## YCl₃ (yttrium(III) chloride), 2D slab
LDA+U results
ionization energy: 8.48 eV

## ZrSn₂PtSe₈, 2D slab, in-plane ε_xx = ε_yy = +2.25%
DFT-PBE results
ionization energy: 5.99 eV

## SiP (silicon phosphide), 2D slab, in-plane ε_xx = ε_yy = +1%
DFT (r2SCAN) results
ionization energy: 5.99 eV

## In₃GaTe₂Se₂, 2D slab, +2% in-plane uniaxial strain perpendicular to the shortest lattice vector, other dimensions fixed
DFT (LDA) results
remark: doubtful
ionization energy: 5.74 eV

## SnGeO₂, 2D slab, uniaxially strained by +1.2% along a shortest lattice vector
DFT-PBE results
ionization energy: 5.42 eV

## Ga₄TeSSe₂, 2D slab
PBE+D3(BJ) results
remark: doubtful
ionization energy: 5.44 eV

## Hf₂ZrS₄Se₂, 2D slab, ε_xx = +3.2%, other strain components zero, x ∥ shortest lattice vector
DFT (r2SCAN) results
ionization energy: 6.50 eV

## W2MoTe2SSe3, sheet, +0.75% biaxial strain in its plane
DFT-PBEsol results
remark: doubtful
ionization energy: 5.05 eV